Calculated properties

When the reaction IrCp(CO)2(g) + 1/2 H2(g) → Ir(s) + CpH(g) + 2 CO(g) is calculated with r2SCAN+rVV10//rev-vdW-DF2 (remark: this method missed its lab check, putting depositions too far uphill), the reaction energy without zero-point or thermal corrections is 1.28 eV, the reaction free energy ΔG(T = 200 °C, p<sub>i</sub> = 1 bar for each gas) is 0.16 eV, the reaction free energy ΔG(T = 300 °C, p<sub>i</sub> = 1 bar for each gas) is -0.07 eV and the reaction free energy ΔG(T = 400 °C, p<sub>i</sub> = 1 bar for each gas) is -0.29 eV.
When the reaction Ru(C6H6)(tmm)(g) + 17/6 chd(g) → Ru(s) + 23/6 C6H6(g) + 2 C2H4(g) + 11/6 H2(g) (chd: 1,3-cyclohexadiene, tmm: trimethylenemethane) is calculated with RPBE//rev-vdW-DF2 (remark: this method missed its lab check, putting depositions too far uphill), the reaction energy without zero-point or thermal corrections is -2.29 eV, the reaction free energy ΔG(T = 200 °C, p<sub>i</sub> = 1 bar for each gas) is -5.22 eV, the reaction free energy ΔG(T = 300 °C, p<sub>i</sub> = 1 bar for each gas) is -5.74 eV and the reaction free energy ΔG(T = 400 °C, p<sub>i</sub> = 1 bar for each gas) is -6.25 eV.
We ran optB88-vdW//rev-vdW-DF2 on the reaction between 1 mol of MoBr<sub>4</sub> gas and 4/3 mol of (CH<sub>3</sub>)<sub>3</sub>CNH<sub>2</sub> gas giving 1 mol of solid Mo, 4/3 mol of CH<sub>3</sub>C(CH<sub>2</sub>)CH<sub>3</sub> gas, 2/3 mol of N<sub>2</sub> gas and 4 mol of HBr gas (remark: this method missed its lab check, putting depositions too far uphill) and found that its reaction energy without zero-point or thermal corrections is 3.09 eV, its reaction free energy ΔG(T = 200 °C, p<sub>i</sub> = 1 bar for each gas) is 0.13 eV, its reaction free energy ΔG(T = 300 °C, p<sub>i</sub> = 1 bar for each gas) is -0.36 eV and its reaction free energy ΔG(T = 400 °C, p<sub>i</sub> = 1 bar for each gas) is -0.86 eV.
When the reaction 1/2 [RhCl(CO)2]2(g) + 1/2 HCOOH(g) → Rh(s) + 1/2 CO2(g) + 2 CO(g) + HCl(g) is calculated with RPBE//rev-vdW-DF2 (remark: this method missed its lab check, putting depositions too far uphill), the reaction energy without zero-point or thermal corrections is 1.61 eV, the reaction free energy ΔG(T = 200 °C, p<sub>i</sub> = 1 bar for each gas) is -0.22 eV, the reaction free energy ΔG(T = 300 °C, p<sub>i</sub> = 1 bar for each gas) is -0.55 eV and the reaction free energy ΔG(T = 400 °C, p<sub>i</sub> = 1 bar for each gas) is -0.88 eV.